Calculated properties

When the initial uptake of tetrakis(tert-butoxo)hafnium with no inhibitor on pair of bare Cu(111) and, as its reference, amorphous Al2O3 with 7.2 OH/nm² (precursor at 10 Pa) is calculated with transition-state theory on optB88-vdW//r²SCAN+rVV10 (no better than guessing on published processes) (remark: r2SCAN+rVV10 missed its lab check on sticking probabilities; first steps on ideal surfaces, not a film's selectivity; one patch of a glass that a learned potential made; the limits are for a further step that takes 1 s or no time; the slab has a lower form; this approach missed its lab check on selectivity; uptake on Al2O3 is rough), the lower limit of log10 of the uptake rate on Cu(111) over that on Al2O3 (250 °C) is -4.0, the lower limit of log10 of the uptake rate on Cu(111) over that on Al2O3 (350 °C) is -6.5, the upper limit of log10 of the uptake rate on Cu(111) over that on Al2O3 (250 °C) is -1.0 and the upper limit of log10 of the uptake rate on Cu(111) over that on Al2O3 (350 °C) is -2.1.